Computed values

## tetragonal BiMgRb (space group P4/nmm)
HSE06 hybrid DFT results
m_e*: 0.09 mₑ